First-principles data

r²SCAN run on amorphous InGaZnO4 cooled from the melt at 3 K/ps, Zn atom (bonded to 4 O; 2.68 Å from the defect) at an O vacancy (charge +2; the missing O was bonded to 3 In and 1 Zn; nearest metals In at 2.2 Å, In at 2.3 Å, In at 2.6 Å, Zn at 2.7 Å and Ga at 3.1 Å) (remark: not checked against measurements; a learned potential made the glass; without the cell's charged background, about 0.2 eV higher per unit of positive charge; with the core hole its sign may differ) finished: Zn 1s binding energy shift in the initial-state approximation, relative to the Zn mean in the pristine film = 0.50 eV, initial-state chemical shift of the Zn 1s XPS binding energy from the same atom's defect-free value = 0.48 eV
r²SCAN run on amorphous In-Zn oxide (In:Zn = 1:3), Zn atom (bonded to 4 O; 2.64 Å from the defect) at an O vacancy (charge +2; the missing O was bonded to 4 Zn; nearest metals Zn at 2.4 Å, Zn at 2.5 Å, Zn at 2.6 Å, Zn at 2.6 Å and Zn at 3.3 Å) (remark: not checked against measurements; a learned potential made the glass; includes a lasting rearrangement of the glass; without the cell's charged background, about 0.2 eV higher per unit of positive charge; with the core hole its sign may differ) finished: Zn 1s binding energy shift in the initial-state approximation, relative to the Zn mean in the pristine film = -0.48 eV, initial-state chemical shift of the Zn 1s XPS binding energy from the same atom's defect-free value = -0.11 eV
r²SCAN run on amorphous ternary oxide containing gallium and zinc in a mole ratio of 1 to 5, Zn atom (neighbours O at 1.88, 1.99 and 2.03 Å; H at 1.63 Å; nearest metal Zn at 2.65 Å; 1.63 Å from the defect) at an O vacancy holding one H (charge +1; as H on metal; the missing O was bonded to 4 Zn; nearest metals Zn at 1.7 Å, Zn at 2.1 Å, Zn at 2.7 Å, Zn at 2.7 Å and Ga at 3.2 Å) (remark: not checked against measurements; a learned potential made the glass; without the cell's charged background, about 0.2 eV higher per unit of positive charge; with the core hole its sign may differ) finished: Zn 1s binding energy shift in the initial-state approximation, relative to the Zn mean in the pristine film = 0.52 eV, initial-state chemical shift of the Zn 1s XPS binding energy from the same atom's defect-free value = 0.65 eV
r²SCAN run on amorphous In-Zn oxide (In:Zn = 1:5), Zn atom (bonded to 4 O; 2.69 Å from the defect) (the higher in shift of 2 such) at interstitial H (charge -1; as H on metal; nearest metals Zn at 1.6 Å, Zn at 1.7 Å, Zn at 2.7 Å, Zn at 2.7 Å and Zn at 2.8 Å) (remark: not checked against measurements; a learned potential made the glass; usually not the lowest form at this charge; without the cell's charged background, about 0.2 eV higher per unit of positive charge; with the core hole its sign may differ) finished: Zn 1s binding energy shift in the initial-state approximation, relative to the Zn mean in the pristine film = -0.05 eV, initial-state chemical shift of the Zn 1s XPS binding energy from the same atom's defect-free value = -0.14 eV
r²SCAN run on a-InGaZnO (In:Ga:Zn = 4:2:3), Zn atom (bonded to 4 O; 3.67 Å from the defect) at an O vacancy (charge 0; the missing O was bonded to 3 In and 1 Zn; nearest metals In at 1.9 Å, In at 2.2 Å, Zn at 2.3 Å, In at 2.3 Å and Zn at 3.2 Å) (remark: not checked against measurements; a learned potential made the glass; it may ionize in a larger cell; with the core hole its sign may differ) finished: Zn 1s binding energy shift in the initial-state approximation, relative to the Zn mean in the pristine film = 0.25 eV, initial-state chemical shift of the Zn 1s XPS binding energy from the same atom's defect-free value = -0.04 eV